## CuAgIn [Cc, #9]
GGA-PBEsol results
average volume per atom: 16.8 A^3/atom